Simulation summary

AM05 predicts that orthorhombic MnTiBaAs$_{2}$O (space group Pmmm, #47) (remark: doubtful: it includes the strain energy of another functional's geometry) has an energy of mixing ΔE$_{mix}$ (reference states: BaTi$_{2}$As$_{2}$O and BaMn$_{2}$As$_{2}$O, both in space group P4/mmm) of -23.22 meV per atom.